First-principles data

1. As dangling bond (backed by one As, one Ga and one In) with added H near the interface of Al2O3 on As-terminated In0.5Ga0.5As(001), within In0.5Ga0.5As at 1.3 Å from interface 2, formed by Al2O3 and the lower In0.5Ga0.5As(001) surface terminated by arsenic: DFT (r2SCAN) (remark: one site in one model; this method missed its lab check) As-H bond length (charge state 0) 1.505 Å, harmonic As-H stretch wavenumber (charge state 0) 2233 cm-1, anharmonic As-H stretch wavenumber (charge state 0) 2161 cm-1, harmonic As-D stretch wavenumber (charge state 0) 1590 cm-1, anharmonic As-D stretch wavenumber (charge state 0) 1553 cm-1